Calculated properties

We ran DFT (r2SCAN) on a neutral vacant Se site (next to 1 Cd and 3 Hg) in Cd2Hg2SSe3 (space group R3m, No. 160) (32-atom cell, μ_i = μ_i(pure element)) and found that its defect formation energy is 2.2 eV.
We ran TASK on a Cd atom occupying a Bi lattice site (site 1 of 3) in Bi3InSe6 (space group P21/m, No. 11) (x_Cd = 16.7%) (remark: doubtful) and found that its net spin magnetic moment per cell is 0.397 μ_B and its maximum local spin moment is 0.108 μ_B.
When a neutral Te-on-Ti antisite (next to 6 Se) in ZrTiSe3Te (space group Pm) (24-atom cell, from the pure elements) is calculated with PET-MAD-S 1.6 (machine-learned potential) (remark: doubtful: it includes the strain energy of another functional's geometry), the defect formation energy is 4.4 eV.
We ran DFT-LDA on a substitutional Cl dopant in rhombohedral graphite (carbon) (x_Cl = 3.12%) (remark: doubtful) and found that its net spin magnetic moment per cell is 0.419 μ_B and its maximum local spin moment is 0.031 μ_B.
We ran r²SCAN+rVV10 on the neutral Sn self-interstitial in Ca2Ir2InSn3 (space group Cm, No. 8) (32 atoms/cell) and found that its near-Fermi-level density of states (DOS, window half-width ≈ 0.4 eV) is 0.331 states/eV per atom.
When a two-dimensional crystal of BeTlSbCl6 (space group P3, No. 143) (1-layer slab) is calculated with hybrid DFT (HSE06), the computed energy gap is 4.1 eV.
We ran hybrid DFT (HSE06) on NiCu6 (space group P-1, No. 2) and found that its near-Fermi-level density of states (DOS, window half-width ≈ 0.4 eV) is 0.284 states/eV per atom.
We ran DFT (PBEsol) on a neutral vacant Ta site in ZrTaC2 (space group R-3m, No. 166) (32 atoms/cell) and found that its near-Fermi-level density of states (DOS, window half-width ≈ 0.4 eV) is 0.250 states/eV per atom.
When a CoAuIn(11-20) slab (space group P3m1, No. 156) (film 8.9 angstroms in thickness) is calculated with vdW-DF-cx, the near-Fermi-level density of states (DOS, window half-width ≈ 0.2 eV) is 0.880 states/eV per atom, the spin polarisation in the vicinity of the Fermi level is -47.90 % and the maximum local spin moment is 1.558 μ_B.
When Ag2Al2Se3S (space group C2, No. 5) is calculated with WC (remark: doubtful: it includes the strain energy of another functional's geometry), the heat of formation is -0.6 eV atom⁻¹.
When HfO2 (hafnium dioxide) (space group Pca21, No. 29) is calculated with MGGAC, the computed largest spacing between adjacent energy levels near the Fermi level is 5.051 eV and the computed ε(lowest unoccupied) − ε(highest occupied) is 5.051 eV. In the lab, HfO2 (amorphous) shows a band gap of 5.7 eV (electron energy loss spectroscopy).
We ran DFT (r2SCAN) on a δ-lithium metaaluminate(110) slab (film 5.5 angstroms in thickness) and found that its γ_surf is 2.1 J/m^2.
When a Cs2MoOCl5(100) slab (space group I4mm, No. 107) (film 3.6 angstroms in thickness) is calculated with r²SCAN+D3(BJ), the computed energy gap is 1.7 eV.
We ran DFT (PBEsol) on a Ge atom occupying a Pd lattice site in Pd2B (space group Pnnm, No. 58) (sublattice concentration 1/16) and found that its near-Fermi-level density of states (DOS, window half-width ≈ 0.4 eV) is 0.260 states/eV per atom.
When the (110) surface of Ni2AgCuIn8 (space group P422) (4.6 Å film) is calculated with r²SCAN+rVV10, the electron work function is 4.3 eV.
When a neutral Ti antisite on the Ba site (site 1 of 2) in Ba3Ti2MnO9 (space group P-3m1, No. 164) (45 atoms/cell) is calculated with r²SCAN0 (remark: doubtful: the cell's symmetry or starting geometry may have kept it from a lower structure), the computed largest spacing between adjacent energy levels near the Fermi level is 1.788 eV and the computed ε(lowest unoccupied) − ε(highest occupied) is 1.778 eV.
When a neutral vacant In site (site 1 of 7) in In7P2As2Sb3 (space group P1, No. 1) (28-atom cell, μ_i = μ_i(pure element)) is calculated with DFT (r2SCAN), the defect formation energy is 3.5 eV.
We ran DFT (r2SCAN) on Ba4SbBiO (space group I4mm) and found that its orientationally averaged effective hole mass (harmonic average) is 0.280 m_e.
We ran PBEsol+DMFT on an In atom occupying a Zn lattice site in ZrTiZn4 (space group F-43m, No. 216) (sublattice concentration 1/16) and found that its largest local d moment surviving at long times in the paramagnet is 1.136 μ_B and its largest instantaneous d-electron local moment is 1.972 μ_B.
When a (100)-oriented film of SrMnRhGe2 (~8 Å thick, outermost Mn replaced by Ti) is calculated with DFT (r2SCAN) (remark: doubtful), the electron work function is 3.8 eV.
We ran r²SCAN+D3(BJ)-ATM on Pd substituting for Au in Ba4SrAu (space group P21/m) (1 in 4) and found that its ΔE_sub is 0.4 eV.
We ran vdW-DF on an YSc2CuAl3Ge2(010) slab (space group Amm2, No. 38) (film 5.9 angstroms in thickness) and found that its near-Fermi-level density of states (DOS, window half-width ≈ 0.2 eV) is 0.279 states/eV per atom.
We ran optB86b-vdW on Pt2Ni (space group I4/mmm) (remark: doubtful: it includes the strain energy of another functional's geometry) and found that its heat of formation is -0.1 eV atom⁻¹.
We ran DFT (r2SCAN) on the (0001) surface of Cu2Ni3Ge2 (space group R-3m) (12.3 Å film) and found that its nearest-neighbor distance averaged over all atoms is 2.359 Å, its height difference between the highest and lowest nuclei in the film is 10.82 Å and its closest atom–atom distance is 2.300 Å.
When neutral interstitial O in BaZn2Si2 (space group I4/mmm, No. 139) (25 atoms/cell) is calculated with DFT (r2SCAN), the largest displacement magnitude among host-lattice atoms is 0.463 Å.
When an Ag2AuIn(11-20) slab (space group P3m1, No. 156) (film 9.0 angstroms in thickness) is calculated with WC, the electron work function is 4.2 eV.
When a Ti3Se4(110) slab (space group C2/m, No. 12) (film 6.7 angstroms in thickness) is calculated with DFT (r2SCAN), the near-Fermi-level density of states (DOS, window half-width ≈ 0.2 eV) is 0.769 states/eV per atom.
When a sheet of MnAsS4 (space group C2/m) (1 layer) is calculated with PBEsol+DMFT, the computed energy gap is 0.0 eV.
We ran r²SCAN+rVV10 on a neutral Ta antisite on the W site (next to 1 Mo and 7 Ta) in Ta5W6Mo (space group Immm, No. 71) (24 atoms/cell) and found that its near-Fermi-level density of states (DOS, window half-width ≈ 0.4 eV) is 0.629 states/eV per atom.
We ran hybrid DFT (HSE06) on a FeGaGe(010) slab (space group Fddd, No. 70) (film 6.4 angstroms in thickness) and found that its computed energy gap is 0.0 eV.
When CuAgNb2O6 (space group P21, No. 4) is calculated with hybrid DFT (HSE06), the computed energy gap is 1.9 eV.
When Ag3Al5 (space group P2/m, No. 10) is calculated with r²SCAN+SOC, the near-Fermi-level density of states (DOS, window half-width ≈ 0.4 eV) is 0.290 states/eV per atom.